We ran DFT-r2SCAN on Ni$_6$ZnZr$_2$ (C2/m) and found that its 450 nm reflectance is 55 %, its 550 nm reflectance is 55 %, its 633 nm reflectance is 61 % and its 650 nm reflectance is 62 %.

We ran DFT-r2SCAN on Al$_2$CoCr$_3$S$_8$ (R3m) and found that its average spin moment per Co atom including induced moments is 2.12 μB and its average spin moment per Cr atom including induced moments is 3.04 μB.

We ran r2SCAN+rVV10 shifted to the HSE06 gap on Y2S3 (C2/c) and found that its calculated absorption threshold measured from the band-gap energy is 0.28 eV, its energy at which direct absorption first reaches 10 per micrometre is 3.52 eV, its linear absorption coefficient (direct transitions, 589 nm) is 0.00 per μm and its maximum theoretical PV efficiency for a 0.5-micrometer-thick absorber (direct absorption only) is 4.8 %.

When BaBiHgRb (F$\bar{4}$3m) is calculated with DFT-HSE06, the calculated smallest direct gap is 1.43 eV, the calculated E$_g$ (with SOC) is 0.71 eV and the calculated smallest same-k valence-to-conduction gap with SOC is 0.79 eV.